We ran r2SCAN on Sr₂FeN₂ (C2/m, monoclinic) and found that its nearest neighbours (Fe–N) is 1.87 Å and its nearest neighbours (Sr–N) is 2.49 Å.
We ran r2SCAN on La₂Rh₄AlGe₃ (P4̄m2, tetragonal) and found that its electrons per atom (filled shells, Al 3p) is 1.9, its band centre from the Fermi level (filled shells, Al 3p) is -3.42 eV, its electrons per atom (filled shells, Ge 4s) is 1.3, its band centre from the Fermi level (filled shells, Ge 4s) is -9.23 eV, its electrons per atom (filled shells, Ge 4p) is 2.7 and its band centre from the Fermi level (filled shells, Ge 4p) is -3.45 eV.
When LaCuAl (C2/m, monoclinic) is calculated with r2SCAN, the mean Bader basin volume (La) is 24.3 Å³, the mean Bader basin volume (Cu) is 21.7 Å³ and the mean Bader basin volume (Al) is 19.9 Å³.
We ran r²SCAN + spin-orbit coupling on 2H-AgCoO2 (P63/mmc) and found that its valence spin splitting is 0.00 meV, its valence spin splitting coefficient α is 0.00 eV Å, its conduction spin splitting is 0.00 meV and its conduction spin splitting coefficient α is 0.00 eV Å.
When Bi₃InS₆ (P2₁/m, monoclinic) is calculated with r²SCAN+rVV10, the elastic constant (C46) is 5.0 GPa.
We ran r2SCAN on La2CS (R-3m) and found that its permittivity at 633 nm (ε1) is 5.6 and its permittivity at 633 nm (ε2) is 5.9.
We ran r²SCAN+rVV10 on Rb₂LiNpCl₆ (Fm3̄m, cubic) and found that its sizes of spin moments (with spin-orbit coupling, Np) is 3.52 μB and its net spin moment (with spin-orbit coupling) is 3.88 μB per formula unit.
We ran r2SCAN on Sr2ScPd3As4 (P-4m2) and found that its calculated band gap is 0.00 eV.